## Cs3Mg4P4Rb (I4mm, #107)
HSE06 results
enthalpy of mixing ΔH_mix from the P4/nmm end members CsMgP and RbMgP: 2.601 meV atom⁻¹